Calculations on SrRhZnSn₂ (P4/nmm) with r2SCAN yield a Sr 4d projected DOS at the Fermi level (states/eV per Sr atom) of 0.36, a Rh 4d projected DOS at the Fermi level (states/eV per Rh atom) of 0.54, a Zn 3d projected DOS at the Fermi level (states/eV per Zn atom) of 0.008, a Sn 5s projected DOS at the Fermi level (states/eV per Sn atom) of 0.039 and a Sn 5p projected DOS at the Fermi level (states/eV per Sn atom) of 0.42. Calculations on Y₂IrP (Amm2) with r2SCAN yield an Y 4d projected DOS at the Fermi level (states/eV per Y atom) of 0.21, an Ir 5d projected DOS at the Fermi level (states/eV per Ir atom) of 0.44 and a P 3p projected DOS at the Fermi level (states/eV per P atom) of 0.25. Calculations on Nb4AuInC2 (P-6m2) with r2SCAN yield a Nb 4d projected DOS at the Fermi level (states/eV per Nb atom) of 0.62, an Au 5d projected DOS at the Fermi level (states/eV per Au atom) of 0.14, an In 5s projected DOS at the Fermi level (states/eV per In atom) of 0.004, an In 5p projected DOS at the Fermi level (states/eV per In atom) of 0.072 and a C 2p projected DOS at the Fermi level (states/eV per C atom) of 0.043. With r2SCAN, we obtain for Hf₃NiPd₃As₄ (Pm) a Hf 5d projected DOS at the Fermi level (states/eV per Hf atom) of 0.18, a Ni 3d projected DOS at the Fermi level (states/eV per Ni atom) of 0.15, a Pd 4d projected DOS at the Fermi level (states/eV per Pd atom) of 0.052, an As 4s projected DOS at the Fermi level (states/eV per As atom) of 0.004 and an As 4p projected DOS at the Fermi level (states/eV per As atom) of 0.053. With r2SCAN, we obtain for EuFe2Al8 (Pbam) a Eu 5d projected DOS at the Fermi level (states/eV per Eu atom) of 0.21, a Eu 4f projected DOS at the Fermi level (states/eV per Eu atom) of 0.60, a Fe 3d projected DOS at the Fermi level (states/eV per Fe atom) of 0.73 and an Al 3p projected DOS at the Fermi level (states/eV per Al atom) of 0.20. With r2SCAN, we obtain for MgCu4Sn-type YMgNi₄ an Y 4d projected DOS at the Fermi level (states/eV per Y atom) of 0.23 and a Ni 3d projected DOS at the Fermi level (states/eV per Ni atom) of 0.72. Calculations on MnSn2S4 (Cmmm) with r2SCAN yield a Mn 3d projected DOS at the Fermi level (states/eV per Mn atom) of 0.57, a Sn 5s projected DOS at the Fermi level (states/eV per Sn atom) of 0.21, a Sn 5p projected DOS at the Fermi level (states/eV per Sn atom) of 0.14 and a S 3p projected DOS at the Fermi level (states/eV per S atom) of 0.43. With r2SCAN, we obtain for ZrPd₂Cd (Fm-3m) a Zr 4d projected DOS at the Fermi level (states/eV per Zr atom) of 1.19, a Pd 4d projected DOS at the Fermi level (states/eV per Pd atom) of 0.24 and a Cd 4d projected DOS at the Fermi level (states/eV per Cd atom) of 0.011. With r2SCAN, we obtain for Ba3RhZn2 (Pnma) a Ba 5d projected DOS at the Fermi level (states/eV per Ba atom) of 0.91, a Rh 4d projected DOS at the Fermi level (states/eV per Rh atom) of 0.44 and a Zn 3d projected DOS at the Fermi level (states/eV per Zn atom) of 0.008. Calculations on Hf₂MoB₂ (P4/mbm) with r2SCAN yield a Hf 5d projected DOS at the Fermi level (states/eV per Hf atom) of 0.37, a Mo 4d projected DOS at the Fermi level (states/eV per Mo atom) of 1.00 and a B 2p projected DOS at the Fermi level (states/eV per B atom) of 0.18. With r2SCAN, we obtain for Bi₂CdRhO₆ (R3) a Bi 6s projected DOS at the Fermi level (states/eV per Bi atom) of 0.049, a Bi 6p projected DOS at the Fermi level (states/eV per Bi atom) of 0.036, a Cd 4d projected DOS at the Fermi level (states/eV per Cd atom) of 0.009, a Rh 4d projected DOS at the Fermi level (states/eV per Rh atom) of 0.66 and an O 2p projected DOS at the Fermi level (states/eV per O atom) of 0.13. With r2SCAN, we obtain for Hf₆ZnIn₂ (P-62m) a Hf 5d projected DOS at the Fermi level (states/eV per Hf atom) of 0.95, a Zn 3d projected DOS at the Fermi level (states/eV per Zn atom) of 0.045, an In 5s projected DOS at the Fermi level (states/eV per In atom) of 0.024 and an In 5p projected DOS at the Fermi level (states/eV per In atom) of 0.19. Calculations on V₂Ni₃Pd (Pmm2) with r2SCAN yield a V 3d projected DOS at the Fermi level (states/eV per V atom) of 1.19, a Ni 3d projected DOS at the Fermi level (states/eV per Ni atom) of 0.58 and a Pd 4d projected DOS at the Fermi level (states/eV per Pd atom) of 0.27. With r2SCAN+U+rVV10, we obtain for KCaMnBr₆ (P-31c) a Ca 3d projected DOS at the Fermi level (states/eV per Ca atom) of 0.056, a Mn 3d projected DOS at the Fermi level (states/eV per Mn atom) of 2.05 and a Br 4p projected DOS at the Fermi level (states/eV per Br atom) of 1.18. With r2SCAN, we obtain for Y₅CoRh₄ (P4/mmm) an Y 4d projected DOS at the Fermi level (states/eV per Y atom) of 0.30, a Co 3d projected DOS at the Fermi level (states/eV per Co atom) of 0.17 and a Rh 4d projected DOS at the Fermi level (states/eV per Rh atom) of 0.30. With r2SCAN, we obtain for BaMg₂Cu (Cmcm) a Ba 5d projected DOS at the Fermi level (states/eV per Ba atom) of 0.97 and a Cu 3d projected DOS at the Fermi level (states/eV per Cu atom) of 0.056.